Computed values

| Formula | Symmetry | Functional | Remark | Result |
|---|---|---|---|---|
| trigonal Se8 Sn1 V1 W2 | P3m1 | rev-vdW-DF2 | - | calculated band gap E_g 0.00 eV |
| tetragonal In2 O5 Se1 Sr3 | P4/mmm | r2SCAN | - | formation energy per atom -2.34 eV per atom |
| monoclinic Cl1 In1 O3 Se1 | P21/m | r2SCAN | doubtful | directional harmonic mean hole mass ⟨1/m_h*⟩⁻¹ 4.305 m_e |
| tetragonal Au4 W1 | I4/m | rev-vdW-DF2 | doubtful: it includes the strain energy of another functional's geometry | formation energy per atom 0.39 eV per atom |